Calculated properties

* SiOCH, modeled as methylated amorphous SiO2 with 2.8 Si-CH3 and 1.4 OH per nm², reaction O-H* + Ru(C6H6)(chd) → O-Ru(chd)(C6H6·H)* (Ru(C6H6)(chd) = (benzene)(1,3-cyclohexadiene)ruthenium), 1.45 nm² periodic slab, gas held at 10 Pa: transition-state theory on r2SCAN+rVV10 (remark: this method missed its lab check on sticking probabilities; a higher saddle may lie on the way; a lower path may exist; one patch of a glass that a learned potential made; the slab may have a lower form; with estimated vibrations) log10 of the forward prefactor in s⁻¹ at 250 °C, with the adsorbed state as the initial state 11.7, log10(k/s⁻¹) from the adsorbed state at 250 °C -2.6